Formula, System, Functional, Remark, "Core-level Zr 3d5/2 binding energy (from the vacuum level of the adsorbate-free surface, calibrated to one measured line) [eV]"
hydroxylated m-ZrO₂(-111) slab with 4.5 bridge-bonded OH per nm² of surface, "surface Zr atom (bonded to 6 O, and to O of the adsorbate; 1.7 Å below the adsorbate-free surface's top heavy atom) beside intact adsorbed BuOH, coverage 0.75 per nm²", r2SCAN ΔSCF on r2SCAN+rVV10 geometries, "its lab check passed, but had no case like this; its calibration, in a metal, may not carry over; a bond of the surface opens; less sure for a transition metal in a compound", 186.14
"Si(100)-(2×1):H,NH₂ with one of each on every dimer and all NH₂ along the same edge of the row", "Zr atom (bonded to 4 N, and to N of the surface) of intact adsorbed Zr(NMe2)4, coverage 0.85 per nm²", PBEsol ΔSCF on r2SCAN+rVV10 geometries, "its lab check passed, but had no case like this; its calibration, in a metal, may not carry over; less sure for a transition metal in a compound", 183.93